DFT results

We ran r²SCAN-L on SrAg4In (F-43m) and found that its average DOS within approximately ±0.2 eV of the Fermi level is 0.445 states/eV per atom.
When HfTaNbMo3 (Cmm2) is calculated with r²SCAN, the average DOS within approximately ±0.2 eV of the Fermi level is 0.878 states/eV per atom, the Drude ħω_p (rms average over x, y and z) is 6.860 eV and the orientation-averaged ρλ product is 6.826 10⁻¹⁶ Ω m².
When Cu3Zn (I4/mmm) is calculated with r²SCAN+SOC, the average DOS within approximately ±0.2 eV of the Fermi level is 0.276 states/eV per atom and the mean Fermi speed is 11.85 10⁵ m/s.
When Ir2Ni2GeSi (P4mm) is calculated with LDA, the average DOS within approximately ±0.2 eV of the Fermi level is 0.861 states/eV per atom.
When LuTe (P-6m2) (at the lattice parameters of ZrTe) is calculated with PBEsol, the average DOS within approximately ±0.2 eV of the Fermi level is 0.913 states/eV per atom and the mean Fermi speed is 3.966 10⁵ m/s.
When Cr2AlB (P63/mmc) is calculated with LDA, the average DOS within approximately ±0.2 eV of the Fermi level is 0.866 states/eV per atom.
When BaSrCd2Zn2 (P-3m1) (on the lattice of BaSrAg2Zn2) is calculated with r²SCAN+SOC (remark: doubtful), the average DOS within approximately ±0.2 eV of the Fermi level is 0.772 states/eV per atom.
We ran vdW-DF3-opt2 on ZnNiSb2 (P-3m1) and found that its average DOS within approximately ±0.2 eV of the Fermi level is 0.410 states/eV per atom and its mean Fermi speed is 6.100 10⁵ m/s.
When Ni2GaSb (P-6m2) is calculated with r²SCAN, the average DOS within approximately ±0.2 eV of the Fermi level is 0.500 states/eV per atom, the mean Fermi speed is 6.712 10⁵ m/s, the Drude ħω_p (rms average over x, y and z) is 6.784 eV, the unscreened plasma energy in the basal plane is 7.545 eV, the ωp ∥ c is 4.920 eV and the orientation-averaged ρλ product is 8.568 10⁻¹⁶ Ω m².
We ran r²SCAN on Co5Ir (C2/m) and found that its average DOS within approximately ±0.2 eV of the Fermi level is 0.802 states/eV per atom, its spin polarization near the Fermi level is -56.06 % and its largest local magnetic moment (spin contribution) is 2.015 Bohr magnetons.
When BaCd3Te4 (Cmmm) is calculated with r²SCAN, the average DOS within approximately ±0.2 eV of the Fermi level is 0.497 states/eV per atom.
We ran PBEsol on Ti5Ni3 (P4/mmm) and found that its average DOS within approximately ±0.2 eV of the Fermi level is 1.097 states/eV per atom, its shear modulus (VRH average) is 48.89 GPa, its Hill Young's modulus EH is 132.7 GPa, its second-order elastic constant C11 is 219.2 GPa, its second-order elastic constant C12 is 105.8 GPa and its second-order elastic constant C13 is 141.8 GPa.
When Sc3Pb2 (R-3m) is calculated with r²SCAN-L, the average DOS within approximately ±0.2 eV of the Fermi level is 1.263 states/eV per atom.
We ran mBEEF on AuSn2 (C2/m) (remark: doubtful: it relaxed to a cell whose proportions differ from the given one's by over 8%) and found that its average DOS within approximately ±0.2 eV of the Fermi level is 0.410 states/eV per atom.
We ran HSE06 on CaLaPd2As2 (P-3m1) and found that its average DOS within approximately ±0.2 eV of the Fermi level is 0.208 states/eV per atom.
We ran r²SCAN+rVV10 on SrCa2Ga (P4/mmm) and found that its average DOS within approximately ±0.2 eV of the Fermi level is 0.821 states/eV per atom.
We ran WC on V4In2CO (P-3m1) and found that its average DOS within approximately ±0.2 eV of the Fermi level is 0.742 states/eV per atom.
We ran HSE06 on TaTiPd2 (P4mm) and found that its average DOS within approximately ±0.2 eV of the Fermi level is 0.352 states/eV per atom and its mean Fermi speed is 4.860 10⁵ m/s.
When SrAg5 (P6/mmm) is calculated with HSE06, the average DOS within approximately ±0.2 eV of the Fermi level is 0.333 states/eV per atom.
When SrAl2GaSi (I4mm) is calculated with vdW-DF3-opt2, the average DOS within approximately ±0.2 eV of the Fermi level is 0.449 states/eV per atom.
When VNi2Zn (P4/mmm) is calculated with SCAN, the average DOS within approximately ±0.2 eV of the Fermi level is 0.601 states/eV per atom and the mean Fermi speed is 3.964 10⁵ m/s.
We ran LDA (VWN) on Cu3Te2 (R32) (at the lattice parameters of Pd3Te2) and found that its average DOS within approximately ±0.2 eV of the Fermi level is 0.797 states/eV per atom.
We ran HSE06 on NbRu (Pmmn) and found that its average DOS within approximately ±0.2 eV of the Fermi level is 0.869 states/eV per atom and its mean Fermi speed is 4.870 10⁵ m/s.
When Pb7Sn3 (C2/m) (+2% biaxial strain parallel to (001)) is calculated with MS-B86bl, the average DOS within approximately ±0.2 eV of the Fermi level is 0.488 states/eV per atom.